Simulation summary

Compound & Symmetry & Case & Functional & Remark & Result \\
\hline
LuNi5 & P6/mmm & +2% uniaxial deformation along [0001] & DFT-HSE06 & doubtful: the run may have ended in a false, metastable or unconverged electronic or spin state & density of states within about 0.2 eV of the Fermi level 0.349 states/eV per atom; spin polarisation near the Fermi level -32.11 %; largest spin moment on one atom 0.847 μB \\
Ti3Cu4 & I4/mmm & - & DFT-PBEsol & - & magnetic moment 0.05 μB/atom \\